Calculated properties

| compound | system | functional | remark | result |
|---|---|---|---|---|
| amorphous SiO2 with 4.1 F/nm² | ligand transfer F* + B(CH3)3 → CH3* + BF(CH3)2, which hands CH3 to a top Si atom (originally bonded to 3 O and 1 F), cell area 1.45 nm² | rev-vdW-DF2//r²SCAN+rVV10 | r2SCAN+rVV10 missed its lab check on barriers; one patch of a glass that a learned potential made; the surface is metastable, as it has a lower form | activation energy from the adsorbed state 1.93 eV; transition state energy with respect to the separated reactants 1.54 eV; Ea,rev (from the adsorbed products) 2.10 eV; max_(i<j) (Ej − Ei) along the reaction path, including desorption 1.93 eV |
| Ge(100) 2×1 with both atoms of every dimer bearing one F | etch step (*Ge)2GeF2 + F(g) → (*Ge)GeF3 + *Ge• (F• breaking the Ge-Ge back bond; once the site has reacted with 1 F2), cell area 1.28 nm² | RPBE//r²SCAN+rVV10 | r2SCAN+rVV10 missed its lab check on barriers; a barrierless path may exist; any barrier to the etchant's arrival is left out; its electronic state is in doubt; no saddle was found; semilocal DFT tends to lower or remove radicals' barriers | activation energy from the initial state 0.17 eV; overall energy barrier (largest energy rise from any state to any later state) 0.17 eV |
| Si(100)-2×1 with the dangling bond of every dimer atom saturated by one I | etch step (*Si)2(*SiI)SiI + H2O(g) + H2O(g) → (*Si)2(*SiI)Si(OH) + HI(g) + H2O(g) (H2O replacing I, with a second H2O as the proton's relay), in-plane cell area of 1.18 nm² | HSE06-D3(BJ)//r²SCAN+rVV10 with a CCSD(T) cluster correction | r2SCAN+rVV10 missed its lab check on barriers; a higher saddle may lie on the way; includes the strain of a crowded layer | activation energy from the adsorbed state 1.37 eV; TS energy relative to isolated reactants 0.83 eV |
| a-Si3N4 (NH2 areal density = 4.3 nm⁻², NH areal density = 4.3 nm⁻²) | etch step (*N)2(*NH)Si(NH2) + HF(g) + H2O(g) → (*N)(*NH)SiF(NH2) + *NH + H2O(g) (HF breaking the Si-N back bond (to *N), with H2O as the proton's relay), at the silicon atom originally bound to nitrogen at 1.71, 1.71, 1.81 and 1.85 Å, with the 1.81 Å bond being cleaved, 1.16 nm² slab model | rev-vdW-DF2//r²SCAN+rVV10 | r2SCAN+rVV10 missed its lab check on barriers; a lower path may exist; its edge-sharing tetrahedra may be unusually reactive; one patch of a glass that a learned potential made; one site of one small amorphous model; the surface is metastable, as it has a lower form | activation energy from the adsorbed state 1.36 eV; TS energy relative to isolated reactants -0.32 eV; reverse barrier height measured from the adsorbed product state 1.14 eV |